First-principles data

r²SCAN+rVV10 gives a vacuum-separated Hf0.5Zr0.5O2 (-111) slab containing 6 cation layers and constructed from the monoclinic structure (space group P21/c) (Hf and Zr in alternate planes, bare, doped with 1 Y for Hf and 1 interstitial H per 44 Å² cell, dopants in the middle layers) (remark: not checked against measurements) a mean change on doping in the bond vectors of cation layer 1 (counted from the surface, mean of both faces) of 0.03 Å, a mean change on doping in the bond vectors of cation layer 2 (counted from the surface, mean of both faces) of 0.04 Å and a mean change on doping in the bond vectors of cation layer 3 (counted from the surface, mean of both faces) of 0.09 Å.